DFT results

When the ligand-exchange pathway from MoOCl$_4$ + SiH$_2$I$_2$ to MoOCl$_3$I + SiH$_2$ClI in the gas phase is calculated with transition-state theory with Eckart tunneling on CCSD(T)//ωB97X-D3(BJ) (remark: not checked against measurements; its basis overbinds saddles with such heavy atoms, so the barrier is probably too low), the log10 k$_{HPL}$ at 100 °C (k in cm³/molecule/s) is -24.8, the log10 k$_{HPL}$ at 200 °C (k in cm³/molecule/s) is -22.8, the log10 k$_{HPL}$ at 300 °C (k in cm³/molecule/s) is -21.5 and the log10 k$_{HPL}$ at 400 °C (k in cm³/molecule/s) is -20.5.

We ran transition-state theory with Eckart tunneling on ωB97M-V//ωB97X-D3(BJ) on the gas-phase abstraction MoO2Br2 + SiCl3 → MoO2Br + SiBrCl3 (remark: not checked against measurements; overstated, as the saddle lies below the reactants) and found that its log10 k$_{HPL}$ at 100 °C (k in cm³/molecule/s) is -13.6, its log10 k$_{HPL}$ at 200 °C (k in cm³/molecule/s) is -14.0, its log10 k$_{HPL}$ at 300 °C (k in cm³/molecule/s) is -14.2 and its log10 k$_{HPL}$ at 400 °C (k in cm³/molecule/s) is -14.3.